Simulation summary

Formula & Case & Functional & Remark & Enthalpy of mixing from the two-dimensional end members NbMoS$_2$Se$_2$ and NbTaS$_2$Se$_2$ of the same structure type [meV atom⁻¹] \\
\hline
MoTaNb$_2$S$_4$Se$_4$ & atomically thin sheet & WC & doubtful: it includes the strain energy of another functional's geometry & 3.085 \\